GaAlAsSb (space group P$\bar{4}$m2, No. 115) | rev-vdW-DF2 | calculated largest gap near E$_F$ 0.431 eV | calculated electronic gap between occupied and empty levels 0.431 eV
SnSi$_5$N$_8$ (space group Pm, No. 6), In-for-Si substitution (site 5 of 5), 1 of 10 replaced | mBJ | calculated largest gap near E$_F$ 2.320 eV | calculated electronic gap between occupied and empty levels 0.848 eV
beta-Al$_2$TiO$_5$, Ru-for-Al substitution, 1 of 12 replaced | HSE06 hybrid DFT | calculated largest gap near E$_F$ 2.406 eV | calculated electronic gap between occupied and empty levels 2.406 eV | net magnetic moment of the simulation cell (spin only) 1 Bohr magnetons | maximum site-projected spin moment 0.682 Bohr magnetons
MgAc2NiO6 (space group Fm-3m), S substituting for O, 1 in 24 | HSE06 hybrid DFT | calculated largest gap near E$_F$ 1.796 eV | calculated electronic gap between occupied and empty levels 1.796 eV